Computed values

At the r2SCAN with HSE06 band edges level, Mg$_\text{Dy}$ in monoclinic DyMoO$_4$Cl (C2/m) shows a zero-phonon line (ZPL) for electron capture at q = 0 of 2.67 eV, an E$_{rel}$ (e⁻ capture at q = 0) of 1.42 eV, an average phonon energy for electron capture in charge state 0 of 35 meV, a lower limit on the Huang–Rhys factor for electron capture by a center of charge 0 of 40.1, a classical barrier for nonradiative electron capture in the 0 charge state of 0.28 eV and a free-to-bound emission peak (radiative electron capture, initial q = 0) of 1.25 eV. According to DFT-HSE06, diffusion of interstitial palladium in hexagonal lanthanum sesquioxide (charge state +2) has a migration barrier in the (0 0 1) plane of 1.61 eV. According to DFT-HSE06, the (Ca$_\text{Zr}$ + Mg$_\text{Zr}$) complex in m-zirconium(IV) oxide (remark: the host may rearrange around Ca_Zr–Mg_Zr(-2)) has a (2-/4-) CTL above the VBM of 2.03 eV and a (2-/4-) CTL below the CBM of 3.18 eV. According to r2SCAN with HSE06 band edges, N$_\text{O}$ in mullite-type Bi$_2$Al$_4$O$_9$ (4g site at (0.14, 0.07, 0)) (remark: further charges may be stable) has an unpaired electron number in the q = +2 state of 1, an unpaired electron number in the q = 0 state of 1 and an unpaired electron number in the q = -1 state of 0.00. According to r2SCAN+rVV10, monoclinic PbIn$_2$I$_2$Br$_2$ (C2/m) has a layer thickness d (between outermost atomic centres) of 4.00 Å, a bulk interlayer spacing of 6.60 Å and a shortest distance between atoms in adjacent layers of 3.52 Å. According to r2SCAN with HSE06 band edges, S$_\text{C}$ in 3C-carborundum (in the growth limit that most favours this defect) (remark: further charges may be stable) has a ΔE$_f$(q = +2) with the Fermi energy at the VBM of -0.79 eV and a ΔE$_f$(q = +1) with the Fermi energy at the VBM of 1.22 eV. At the DFT-r2SCAN level, a neutral Mg vacancy in MgGeP2 (I-42d) (Mg-rich) shows a defect formation energy without geometry optimisation of 4.46 eV and a variation of the total magnetic moment of 2 μ_B. According to PBE0, the (La$_\text{Hf}$ + Ta$_\text{Hf}$) complex in monoclinic hafnium zirconate (Pc) (ordered alloy) has an E$_{bind}$ for La$_\text{Hf}^{0}$ + Ta$_\text{Hf}^{+}$ → (La$_\text{Hf}$–Ta$_\text{Hf}$)$^{+}$ (positive = bound) of 0.14 eV, an E$_{bind}$ for La$_\text{Hf}^{-}$ + Ta$_\text{Hf}^{+}$ → (La$_\text{Hf}$–Ta$_\text{Hf}$)$^{0}$ (positive = bound) of 0.27 eV, an E$_{bind}$ for La$_\text{Hf}^{-}$ + Ta$_\text{Hf}^{0}$ → (La$_\text{Hf}$–Ta$_\text{Hf}$)$^{-}$ (positive = bound) of 0.09 eV and an E$_{bind}$ for La$_\text{Hf}^{-}$ + Ta$_\text{Hf}^{-}$ → (La$_\text{Hf}$–Ta$_\text{Hf}$)$^{2-}$ (positive = bound) of 0.01 eV. According to r2SCAN with HSE06 band edges, H$_\text{i}$ in orthorhombic BaAl$_4$O$_7$ (Pmn2$_1$) (remark: further charges may be stable) has a (+/-) CTL above the VBM of 4.42 eV and a (+/-) CTL below the CBM of 1.64 eV. According to DFT-HSE06, beta-tricalcium dinitride(01$\bar{1}$2) surface (Ca-terminated, with N beneath, from the bulk band edges) has an ionization potential (IP) of 3.41 eV. At the DFT-r2SCAN level, D019 Ni$_3$Sn(0001) surface (Ni$_3$Sn-terminated, with Ni$_3$Sn beneath) shows a mean in-plane tensile surface stress of 3.5 N/m. At the DFT-r2SCAN level, the (11-20) surface of Ba2BiSbO6 (R-3) (ending in half a plane of O over O) shows a mean in-plane tensile surface stress of 0.1 N/m. According to DFT-r2SCAN, the (111) surface of LaV3O9 (P21/m) (ending in half a plane of O over half a plane of O, half a plane of O and O) has a surface relaxation Δz of the outer O atoms (relative to the slab center, outward positive) of 0.07 Å. At the DFT-r2SCAN level, a dilute Mo solute in Ti3NbN4 (Pm-3m) (remark: it replaces Nb; with a chemical potential of -1.65 eV for the replaced atom) shows an E$_{sol}$ relative to the pure solute element of 0.09 eV. At the DFT-r2SCAN level, tetragonal Sc$_2$Mg$_2$Ag(101) surface (I4/mmm) (Ag-terminated, with Mg beneath and, on the other side, Mg-terminated, with Sc beneath) shows an average surface energy of 1.20 J/m² and an isotropic part of the mean tensile surface stress of 1.1 N/m. According to DFT-HSE06, As$_\text{Se}$ in rock-salt strontium monoselenide has a (3+/+) CTL above the VBM of 0.12 eV, a (3+/+) CTL below the CBM of 2.95 eV, a (+/0) CTL above the VBM of 0.43 eV, a (+/0) CTL below the CBM of 2.64 eV, a (0/-) CTL above the VBM of 1.29 eV and a (0/-) CTL below the CBM of 1.78 eV. At the DFT-r2SCAN level, diffusion of interstitial cobalt in diamond-cubic germanium (charge state +1, unpaired electrons: 2) (remark: The search reached its limit of time before it had tried every likely hop, so a lower path is likelier than usual) shows a migration energy E$_m$ for 3D transport of 0.35 eV. At the DFT-r2SCAN level, hexagonal CaGaGe(10$\bar{1}$4) surface (P6$_3$/mmc) (Ga-terminated, with Ge, Ge, Ga and 4 Ca beneath) shows a mean in-plane tensile surface stress of 1.1 N/m. At the r2SCAN with HSE06 band edges level, Li$_\text{Be}$ in tetragonal Zn$_3$BeS$_4$ (I$\bar{4}$2m) (in the growth limit that most favours this defect) shows a ΔE$_f$(q = +1) with the Fermi energy at the VBM of 1.27 eV, a ΔE$_f$(q = 0) with the Fermi energy at the VBM of 1.35 eV and a ΔE$_f$(q = -1) with the Fermi energy at the VBM of 1.76 eV. According to r2SCAN+rVV10, hexagonal La$_3$HfBi$_5$(10$\bar{1}$0) surface (P6$_3$/mcm) (La-terminated, with Bi beneath) has an electron work function of 3.36 eV. At the DFT-HSE06 level, cubic tribarium diphosphide(332) surface (Ia$\bar{3}$) (terminated by 2 Ba (out of Ba$_5$P$_2$), with Ba, a half-occupied layer of P, Ba, 2 P and Ba beneath, from the bulk band edges) shows a conduction band minimum below the vacuum level of 1.34 eV. According to DFT-r2SCAN, hexagonal AuAlS$_2$(10$\bar{1}$1) surface (P6$_3$/mmc) (terminated by a half-occupied layer of Al, with S beneath, from the bulk band edges) has an ionization potential (IP) of 6.00 eV. According to DFT-HSE06, Li$_\text{Ca}$ in rhombohedral tricalcium borate (R$\bar{3}$c) (remark: further charges may be stable) has a (0/-) CTL above the VBM of 0.79 eV and a (0/-) CTL below the CBM of 5.96 eV. At the r2SCAN+rVV10 level, monoclinic bismuth disulfide(311) surface (C2/m) (S-terminated, with S and Bi beneath, from the bulk band edges) shows an ionization potential (IP) of 5.59 eV.